First-principles data

Calculations on ZnBe4SeS4 (Imm2) with HSE06 hybrid DFT yield a calculated least direct gap of 2.94 eV, a density of 3.24 g/cm³ and an energy above competing phases of 59 meV/atom.
With HSE06 hybrid DFT, we obtain for Hg2SnBr6 (P-1) a calculated least direct gap of 2.43 eV and a calculated band gap with spin-orbit coupling of 2.23 eV.